MACE-MPA-0 (machine-learned potential) run on VRuCrPt [Pmmm] finished: lowest optical phonon at the zone centre (negative if imaginary) = 66.98 cm⁻¹
HSE06 run on Mg2PN3 [Cmc21], -1.2% biaxial strain in the (100) plane finished: theoretical smallest direct gap = 5.855 eV, hole mass (harmonic mean over directions) = 1.083 m_e, energy relative to the unstrained cell = 3.066 meV/atom, mean in-plane stress, positive in tension = -3.675 GPa
r2SCAN+rVV10 run on Ge3Bi2Se6 [R3m], at 0.5 GPa finished: lattice constant a = 3.959 Å, lattice constant c = 61.41 Å, density = 6.632 g/cm³, mean distance to the nearest neighbour = 2.737 Å
HSE06 run on ordered Cu2GeTe0.5S0.5Se2 [Cm] finished: theoretical band gap = 0.94 eV
HSE12s run on Na3AuS2 [R32] finished: theoretical band gap = 2.81 eV
r2SCAN run on TaW2Mo8 [C2/m] finished: theoretical band gap = 0.00 eV
DD-r2SCANH run on Ga2SbP [Pmc21], on the lattice of Ga2AsP finished: theoretical smallest direct gap = 1.009 eV
M08-SO run on KAlTe2 [P42/m], +3% biaxial strain in the (001) plane, other dimensions held finished: theoretical band gap = 4.30 eV
HSE06 run on Sc6AsP2Sb3 [C2/m], -1% biaxial strain in the (010) plane finished: volume = 21.8 Å³/atom
r2SCAN run on Rb2PdF3Cl [Amm2] finished: bulk modulus = 21 GPa
PET-OMat-S (machine-learned potential) run on ordered Cu2Zn0.5Cd0.5SnS4 [C2], -1% biaxial strain in the (001) plane finished: energy relative to the unstrained cell = 1.544 meV/atom, mean in-plane stress, positive in tension = -1.156 GPa
EAM (force field) run on FePd5 [Cmmm] (remark: without LO-TO splitting) finished: highest zone-center phonon = 224 cm-1
EAM (force field) run on WMo8 [I4/mmm] finished: shear modulus (Hill average) = 126.9 GPa, Young's modulus (Hill average) = 329.9 GPa, elastic constant C11 = 464.1 GPa, elastic constant C12 = 179.7 GPa, elastic constant C13 = 179.7 GPa, elastic constant C33 = 464.1 GPa
mBJ run on Ca2NiN2 [I4/mmm], +1.2% shear strain between [001] and [110] finished: largest spin moment on one atom = 1.213 μB
PBEsol run on ordered Cd0.2Hg0.8Se [I-4] finished: volume = 28.9 Å³/atom
r2SCAN run on Ru3Co2Rh3 [Pmm2] finished: magnetic moment = 0.56 μB/atom
M08-HX run on Tl2HgSnS4 [C2] finished: theoretical band gap = 4.23 eV
MACE-MPA-0 (machine-learned potential) run on HgIn4Sb4Te [R3m] finished: shear modulus (Hill average) = 15.59 GPa, Young's modulus (Hill average) = 41.35 GPa, elastic constant C11 = 65.58 GPa, elastic constant C12 = 28.58 GPa, elastic constant C13 = 24.01 GPa, elastic constant C33 = 71.77 GPa
PBEsol run on Pb2Se3 [C2/c], on the lattice of Pb2Te3 finished: theoretical band gap = 0.57 eV
HSE06+D3(BJ) run on C6H22N2O6P2 [P21/c] finished: electron effective mass = 1.59 m_e
LDA run on NbGe2 [Pnma] finished: density of states within about 0.4 eV of the Fermi level = 0.569 states/eV per atom
PBEsol run on KScTe4 [P4/nbm], on the lattice of KGdTe4 finished: mean distance to the nearest neighbour = 3.032 Å, mean distance from the Sc site to its 8 nearest neighbours = 3.084 Å
HSEsol run on BaAl2Ga2O7 [P63/m], at 4.5 GPa finished: volume = 11.6 Å³/atom
PBEsol run on Sc2AlN3 [Cmc21] finished: hole mass (harmonic mean over directions) = 0.407 m_e, shear modulus (Hill average) = 71.04 GPa, Young's modulus (Hill average) = 187.1 GPa, Poisson's ratio (Hill average) = 0.317, longitudinal speed of sound in a polycrystal = 8.543 km/s